DFT results

formula	symmetry	system	method	remark	surface energy γ [J/m²]
Ni2InSn2	Pmmn	(100)-oriented surface, film thickness 8.8 Å	DFT-PBEsol	-	0.80
Zr2Al3	Fdd2	(100)-oriented surface, film thickness 4.8 Å	hybrid DFT (HSE06)	doubtful: it includes the strain energy of another functional's geometry	1.88
iron monosilicide	Pm-3m	(110)-oriented surface, film thickness 13.5 Å	hybrid DFT (HSE06)	doubtful: it includes the strain energy of another functional's geometry	2.14
Cd3Zn2SeTe4	Imm2	(010)-oriented surface, film thickness 8.8 Å	hybrid DFT (HSE06)	-	0.25
WFe5Al4	P4/mmm	(101) surface, 11.3 Å film	BEEF-vdW	doubtful: it includes the strain energy of another functional's geometry	2.51
ZrTaC2	P4/nmm	(001) surface, 9.1 Å film	MACE-MPA-0 (machine-learned potential)	-	1.89
InNiF6	R-3	(10-10)-oriented surface, film thickness 7.3 Å	DFT (r2SCAN)	-	0.72
Fe5Co3	I4/mmm	(100)-oriented surface, film thickness 4.0 Å	hybrid DFT (HSE06)	doubtful: it includes the strain energy of another functional's geometry	2.44
Pb4SnS4Te	R3m	(11-20)-oriented surface, film thickness 4.2 Å	DFT (r2SCAN)	-	0.18
Ba3Rh	Cmcm	(110) surface, 12.2 Å film	DFT-PBEsol	-	0.53
HfTiGe4	C2/m	(110) surface, 11.8 Å film	PET-OMat-S (machine-learned potential)	-	0.99
Hf3N2	R-3c	(10-11)-oriented surface, film thickness 6.8 Å	DFT-PBEsol	-	2.58
MnAlSi	I4mm	(110)-oriented surface, film thickness 4.2 Å	DFT (r2SCAN)	-	1.46
YbCu2Si2	I4/mmm	(100)-oriented surface, film thickness 5.9 Å	SevenNet-l3i5 (machine-learned potential)	-	1.17
Pt2Ni3	I4/mmm	(101) surface, 5.3 Å film	DFT (r2SCAN)	-	2.11
BaNi3	R-3m	(10-10) surface, 11.7 Å film	DFT-PBEsol	-	1.53